DFT results

Mg3ZnS4 (#215), Al substituting for Mg, in the growth that favours it most by r2SCAN with HSE06 band edges -> formation energy in the +1 charge state with the Fermi level at the valence band maximum -2.67 eV, formation energy in the 0 charge state with the Fermi level at the valence band maximum 1.35 eV, formation energy in the -1 charge state with the Fermi level at the valence band maximum 5.64 eV
AgHg2GaS4 (#121), Li substituting for Hg, in the growth that favours it most by r2SCAN with HSE06 band edges -> formation energy in the +1 charge state with the Fermi level at the valence band maximum 0.73 eV, formation energy in the 0 charge state with the Fermi level at the valence band maximum 0.77 eV, formation energy in the -1 charge state with the Fermi level at the valence band maximum 0.93 eV